Calculated properties

Q: What does r2SCAN-D4//ωB97X-D3(BJ) give for the gas-phase dissociative ionization e⁻ + Co(EtCp)F → CoF⁺ + EtCp + 2 e⁻ (remark: not checked against measurements)?
A: The 0 K thermochemical threshold energy is 12.33 eV.

Q: What does DFT-r2SCAN give for an In atom (bonded to 6 O; 3.98 Å from the defect) at an O vacancy (charge 0; the missing O was bonded to 2 In, 1 Ga and 1 Zn; nearest metals Ga at 1.4 Å, In at 2.0 Å, In at 2.2 Å, Zn at 2.6 Å and Ga at 3.2 Å) in amorphous In-Ga-Zn oxide (In:Ga:Zn = 3:1:1) (remark: such values missed their lab check, which had only other elements; a learned potential made the glass; it may ionize in a larger cell)?
A: The ¹¹⁵In quadrupole coupling C_Q (eQV_zz/h) is 211 MHz and the quadrupole asymmetry parameter η is 0.49.

Task: estimate the HSE06 ΔSCF result for an O atom (bonded to 3 Al at 1.76 to 1.89 Å; 3.9 Å from the defect's centre; 4.3 Å into the amorphous Al2O3 from the interface at the C face (000-1) of 4H-SiC) at an O vacancy (charge 0; 2.1 Å into the amorphous Al2O3 from the interface at the C face (000-1) of 4H-SiC) in a stack of Al2O3/4H-SiC(0001) interface (remark: atoms' shifts narrowly missed their lab check; one small model of the interface).
Answer: XPS binding-energy shift of O 1s from the same atom's defect-free value 0.13 eV

Q: What does binary-encounter-Bethe (BEB) theory on G0W0 levels//ωB97X-D3(BJ) give for gaseous PH(SiH3) (name: hydrido(silyl)phosphorus) (remark: not checked against measurements)?
A: The position of the maximum in the electron ionisation cross-section is 57 eV.

Q: What does rev-vdW-DF2 give for the band of the Mo-Cl stretch of Cl bonded to Mo (one mode per cell) at the reacting site after the step MoO2Cl2 → MoO2Cl* + Cl* on clean germanium (100) surface with p(2×2) dimer buckling (1.3 nm² cell) (remark: the product may have lower forms)?
A: The mean length of the bonds involved in the stretch is 2.273 Å.

Q: What does r2SCAN ΔSCF on r2SCAN+rVV10 geometries give for a C atom (bonded to 3 H and C) of intact adsorbed acetic acid on hydroxyl-terminated hexagonal La2O3(0001) with a surface OH density of 10.0 nm⁻² (coverage 0.83 per nm²) (remark: its lab check passed, but had no case like this; one of several forms of this termination; the surface is metastable, as it has a lower form; at best metastable, as a reacted form is lower; a bond of the surface opens; a little less sure, as it converged slowly)?
A: The E_B(C 1s) (adsorbate-free surface E_vac = 0, calibrated to one experimental line) is 288.97 eV.

Q: What does r2SCAN ΔSCF on r2SCAN+rVV10 geometries give for a C atom (bonded to 3 H, and to Al of the surface) of intact adsorbed GaMe3 on bare a-Al2O3 (coverage 0.90 per nm²) (remark: its lab check passed, but had no case like this; one small patch, and a learned potential made the glass; partly dissociated, with a bond stretched by over 18%; at best metastable, as a reacted form is lower)?
A: The E_B(C 1s) (adsorbate-free surface E_vac = 0, calibrated to one experimental line) is 289.69 eV.

Q: What does RPBE//r2SCAN+rVV10 give for the etch step (*N)2(*NH)SiF + HF(g) + H2O(g) → (*N)2SiF2···*NH2 + H2O(g) (HF adding across the Si-N back bond (to *NH), with H2O as the proton's relay) on a-Si3N4 slab carrying 4.3 F and 4.3 NH per nm² of surface (at the Si that starts bonded to F at 1.59, N at 1.69, N at 1.80 and N at 1.84 Å, 1.16 nm² cell) (remark: not checked against measurements; its edge-sharing tetrahedra may be unusually reactive; one patch of a glass that a learned potential made; one site of one small amorphous model; other bonds change too; the surface is metastable, as it has a lower form)?
A: The E_rxn (non-interacting products minus non-interacting reactants) is -2.61 eV.

Task: estimate the rev-vdW-DF2 result for SiCl3 adsorbed on silicon-terminated NbSi2(10-12) after deposition of 3.9 at./nm² of silicon (1.53 nm² cell) (remark: this method missed its lab check on clean surfaces; the surface itself rearranges; the search may have missed a lower arrangement of the layer).
Answer: formation energy relative to HCl(g), SiH4(g) and H2(g) -3.48 eV and shift in adsorption energy vs. the clean surface (positive if weaker) -0.17 eV

Q: What does optB88-vdW//rev-vdW-DF2 give for the reaction Ti(CH3NCH2)(N(CH3)2)Cl2* → Ti(N(CH3)2)Cl2* + CH3NCH2* on Si-terminated C49-TiSi2(021) (axes a < c < b) (remark: the same calculation in rev-vdW-DF2 missed its lab check)?
A: The activation energy from the adsorbed reactant is 0.65 eV.

Task: estimate the PBEsol on HSE06 geometries result for W(Hf)-Sr(Hf) in HZO in Pc (polar orthorhombic phase, Hf and Zr in alternate (001) planes, charge -2, spin 1, about C1 symmetry, nucleus: W with 7 O at 2.00 to 2.20 Å, part of the defect and with the most spin) (remark: transition-metal guests' couplings missed their lab check; the orbital term is left out, and may be large; the isotropic part lacks core polarization).
Answer: dipolar hyperfine constant T(¹⁸³W) (A∥ = A_iso + 2T) 7.94 MHz

Q: What does DFT-r2SCAN give for fluorine substituting for oxygen in amorphous indium zinc oxide with In:Zn = 1:2 (at an O site originally bonded to Zn at 1.96 Å, Zn at 2.03 Å, In at 2.06 Å, In at 2.46 Å, Fermi level at the conduction band minimum, against ½F2 and ½O2) (remark: a learned potential made the glass; not checked against measurements; one site in one model)?
A: The ΔE_f (charge +1) is -1.93 eV.

Task: estimate the PBEsol ΔSCF on HSE06 geometries result for an added F atom (bonded to 1 H at 0.94 Å; 2.2 Å into the amorphous SiO2 from the interface at the Si face (0001) of 4H-SiC) at a regular C-C bond with added 2 F (charge +1; spin moment 1 μB; 0.1 Å into the 4H-SiC from the interface at the Si face (0001) of 4H-SiC) in a stack of model 4 of a 4H-SiC slab with SiO2-covered polar surfaces (remark: atoms' shifts narrowly missed their lab check; one small model of the interface; the mean of any spin-split line; the passivant doesn't stay bonded at the defect; a bond of the stack has broken; the named bond stays whole, and another breaks).
Answer: F 1s BE (vs. 4H-SiC VBM, calibrated to one measured line) 685.18 eV

Task: estimate the r2SCAN+rVV10 result for the reaction B-N + CH3OH → B-OCH3 + H-N of one molecule with one B-N bond in amorphous SiBCN containing 8 atomic percent hydrogen (modeled as Si28B24N54C8H10) (at one 1.46 Å bond picked for a low transition state, with the attacked B bonded to 2 N and 1 C, and the leaving N to 1 B and 2 Si at angles of 109° and 114° to the bond, in the product) (remark: the glass is a bond-switching model; the attacked bond doesn't fully break).
Answer: Bader charge on the attacked B atom 2.19 e, Bader charge of the leaving nitrogen -2.00 e, Bader charge q of the O from the incoming molecule -1.37 e and Bader charge of the transferred hydrogen 0.45 e

Q: What does r2SCAN+rVV10 give for Pt_3/1T-PtSe2 (monolayer) (remark: this method missed its lab check; reactions weren't searched for, so a lower one may exist)?
A: The energy difference E(surface bonds broken) − E(lowest intact form) is -0.07 eV.

Q: What does RPBE//rev-vdW-DF2 give for the reaction of adsorbed BH3 with adsorbed Cl to give adsorbed BH2 and adsorbed HCl on Rh(211) pre-covered with 5.6 Cl atoms per nm² (1.07 nm² cell) (remark: not checked against measurements)?
A: The ΔE of reaction with adsorbates at infinite separation is -0.17 eV.

Task: estimate the HISS result for Zn on Al's site next to a vacancy of Al in wurtzite AlN in P63mc (net spin 3 μB at charge +1 and 2 μB at charge 0) (remark: the same atoms are lower as another defect; the spin is unsure; may be a broken-symmetry spin state).
Answer: offset ΔQ of the potential energy curve minima for charge states +1 and 0 2.35 amu^½ Å and maximum ionic displacement between the +1 and 0 charge states 0.26 Å

Task: estimate the DFT-r2SCAN result for interstitial O next to interstitial O in zinc-blende SiGe in F-43m (an ordered alloy, charge 0, Cs symmetry, local vibrational mode: the 3rd highest of 7, shared by the defect's O and O).
Answer: harmonic vibrational frequency 598 cm⁻¹, harmonic vibrational frequency (64-site supercell, single k-point) 601 cm⁻¹, harmonic frequency with ¹⁸O replacing ¹⁶O at both O sites of the defect 577 cm⁻¹ and wavenumber ν̃ in the harmonic approximation (Si-30 replacing one Si-28 atom 1.61 Å away from the defect's O) 592 cm⁻¹

Task: estimate the DFT-PBEsol result for Cu_Si at the CoSi2(111)/Ti(0001) coincidence interface (Si-terminated CoSi2) (one solute atom per 0.86 nm², matched at 7:12 surface cells, rotated by 10.9°, Ti strained by -2.2% and -2.2%) (remark: not checked against measurements; an idealized interface, with no sites tried inside the Ti; the partner has distorted; the interface was relaxed in a higher electronic state).
Answer: energy change on moving the solute from a substitutional site in bulk CoSi2 to the most stable segregation site -0.29 eV

Task: estimate the rev-vdW-DF2 result for Ni(cyclo[C(CHCH3)CHCHCHCH])(EtCp) adsorbed on Al-terminated Ni2Al3(10-11) (remark: some starts fell apart, so it may be short-lived).
Answer: nearest surface Al distance from adsorbate Ni 2.31 Å, nearest surface Al distance from adsorbate C 2.12 Å, largest C-C bond length inside the adsorbate 1.53 Å and d_max(Ni-C) within the adsorbate 2.35 Å

Q: What does transition-state theory on r2SCAN+rVV10 give for the reaction As-As + HF → As-F + H-As of one molecule with one As-As bond in amorphous As2Se3 network (at one 2.46 Å bond picked as typical, with the attacked As bonded to 2 Se and 1 As, and the leaving As to 2 Se and 1 As at angles of 88° and 105° to the bond) (remark: not checked against measurements; a learned potential made the glass; may be several orders of magnitude too high; the highest of 2 saddles; no tunnelling or back reaction)?
A: The log10(k/s⁻¹) at 25 °C, with the molecule already next to the bond is -19.2 and the log10(r/s⁻¹) for the per-bond rate r at 25 °C and an equilibrium gas pressure of 1 bar is -19.3.

Task: estimate the DFT-r2SCAN result for an In atom (bonded to 5 O; to 6 O without the defect; 2.35 Å from the defect) at an O vacancy (charge +2; the missing O was bonded to 4 In; nearest metals In at 2.3 Å, In at 2.4 Å, In at 2.5 Å, In at 2.6 Å and Ga at 3.5 Å) in amorphous In-Ga-Zn oxide (In:Ga:Zn = 3:1:2) (remark: not checked against measurements; a learned potential made the glass; without the cell's charged background, about 0.2 eV higher per unit of positive charge; with the core hole its sign may differ).
Answer: initial-state indium 1s core-electron binding energy minus its mean value in the film without defects 0.48 eV and initial-state contribution to the In 1s binding energy shift, referenced to the same atom with no defect present 0.49 eV

Q: What does DFT-r2SCAN give for an In atom (neighbours O at 2.06, 2.11, 2.15, 2.37 and 2.57 Å; H at 1.85 Å; nearest metal Ga at 3.28 Å; 1.85 Å from the defect) at interstitial H (charge -1; as H on metal; nearest metals In at 1.9 Å, In at 1.9 Å, Ga at 2.6 Å, In at 3.2 Å and Ga at 3.3 Å) in amorphous indium gallium oxide with an atomic In:Ga ratio of 2:1 (remark: such values missed their lab check, which had only other elements; a learned potential made the glass; usually not the lowest form at this charge; includes a lasting rearrangement of the glass)?
A: The ¹¹⁵In quadrupole coupling C_Q (eQV_zz/h) is 282 MHz and the quadrupole asymmetry parameter η is 0.73.

Task: estimate the detailed balance with unit sticking on optB88-vdW//rev-vdW-DF2 result for Cu(Me-amd) adsorbed on Al/Cu-terminated θ-CuAl2(101) (Me-amd: N,N'-dimethylacetamidinate) (remark: the same calculation in rev-vdW-DF2 missed its lab check on binding energies).
Answer: log10 k_des(200 °C) in s⁻¹ -30.3, log10 k_des(300 °C) in s⁻¹ -21.7 and log10 k_des(400 °C) in s⁻¹ -15.6

Q: What does DFT-r2SCAN give for an O atom (bonded to 3 In and 1 Zn; 3.37 Å from the defect) at an O vacancy holding one H (charge +1; as H on metal; the missing O was bonded to 2 In and 2 Zn; nearest metals Zn at 1.8 Å, Zn at 2.0 Å, In at 2.1 Å, In at 3.0 Å and In at 3.7 Å) in amorphous indium zinc oxide with an atomic In:Zn ratio of 2:1 (remark: such values missed their lab check; a learned potential made the glass; includes a lasting rearrangement of the glass; the sign means little, as η is near 1)?
A: The C_Q(¹⁷O) is 1.91 MHz and the quadrupole asymmetry parameter η is 0.93.

Task: estimate the rev-vdW-DF2//r2SCAN+rVV10 result for the reaction 1/2 Cl2(g) → Cl(surface) on initially bare CoSi2(111), ending in a Si-Co-Si trilayer, after adsorbing 0.9 Cl per nm² (1.10 nm² cell) (remark: not checked against measurements).
Answer: average reaction energy from zero to this coverage -1.85 eV

Task: estimate the DFT-PBEsol result for migration of the Au interstitial in cubic gallium(III) phosphide (path: the lowest for long-range travel, charge +1) (remark: a rival form or path lies close; not checked against measurements).
Answer: lowest eigenvalue of the saddle-point elastic dipole tensor relative to the orientation-averaged ground state (positive for lattice expansion) -5.1 eV, middle eigenvalue of ΔP = P_saddle − ⟨P_ground state⟩, with ⟨ ⟩ the average over orientations (positive for lattice expansion) -2.1 eV and largest principal value of the saddle-point elastic dipole tensor relative to the orientationally averaged ground-state dipole tensor (positive for lattice expansion) 5.4 eV

Task: estimate the DFT-HSE06 result for Sr(Al) in rhombohedral aluminum trifluoride (remark: this charge state isn't settled).
Answer: nearest-neighbour Sr–F distance, charge state -1 2.23 Å and Sr displacement from the ideal lattice site, charge state -1 0.02 Å

Q: What does DFT-PBEsol give for the band of the Si-O stretch of OH bonded to Si (one mode per cell) at the reacting site after the step O-HfCl3* + MeOH → O-HfCl2(OMe)* + HCl (earlier: HfCl4 binds at O-H and loses Cl as HCl) on SiO2(101) (α-cristobalite, 4.9 single silanols/nm²) (1.6 nm² cell) (remark: not checked against measurements; the product may have lower forms)?
A: The IR intensity per cell with the field normal to the surface is 45 km/mol.

Task: estimate the DFT-r2SCAN result for an O atom (bonded to 2 Ga and 1 Zn; 2.56 Å from the defect) at interstitial H (charge +1; as a hydroxyl; nearest metals Ga at 2.5 Å, Ga at 2.6 Å, Ga at 2.7 Å, Zn at 2.9 Å and Ga at 2.9 Å) in amorphous Ga-Zn oxide (Ga:Zn = 2:1) (remark: not checked against measurements; a learned potential made the glass; includes a lasting rearrangement of the glass; without the cell's charged background, about 0.2 eV higher per unit of positive charge; with the core hole its sign may differ).
Answer: initial-state oxygen 1s core-electron binding energy minus its mean value in the film without defects 0.33 eV and initial-state contribution to the O 1s binding energy shift, referenced to the same atom with no defect present 0.12 eV

Task: estimate the HSE06 ΔSCF on r2SCAN geometries result for an In atom (with a share of the trapped electrons; neighbours O at 2.20, 2.26, 2.28 and 2.36 Å; nearest metal In at 2.95 Å; 1.86 Å from the defect) at an O vacancy holding one H (charge -1; as H on metal; the missing O was bonded to 1 In, 1 Ga and 1 Zn; nearest metals In at 1.9 Å, Ga at 2.0 Å, Zn at 2.4 Å, In at 2.5 Å and Ga at 3.0 Å) in amorphous In-Ga-Zn oxide (In:Ga:Zn = 3:2:1) (remark: not checked against measurements; a learned potential made the glass; it may ionize in a larger cell; metals trap two of the electrons, and in HSE06 such forms are almost never as stable as charge +1; includes a lasting rearrangement of the glass; without the cell's charged background, about 0.2 eV higher per unit of positive charge).
Answer: In 3d BE shift vs. mean In BE of the defect-free film -0.46 eV

Q: What does G0W0@ωB97X-D3(BJ)//ωB97X-D3(BJ) give for gaseous In(EtCp)Me (name: (ethylcyclopentadienyl)(methyl)indium) (remark: not checked against measurements)?
A: The vertical ionization energy from occupied level 7 (counted from the HOMO, degenerate levels as one) is 12.0 eV, the vertical ionization energy from occupied level 8 (counted from the HOMO, degenerate levels as one) is 12.7 eV, the vertical ionization energy from occupied level 9 (counted from the HOMO, degenerate levels as one) is 13.1 eV, the vertical ionization energy from occupied level 10 (counted from the HOMO, degenerate levels as one) is 13.2 eV, the vertical ionization energy from occupied level 11 (counted from the HOMO, degenerate levels as one) is 13.8 eV and the vertical ionization energy from occupied level 12 (counted from the HOMO, degenerate levels as one) is 14.5 eV.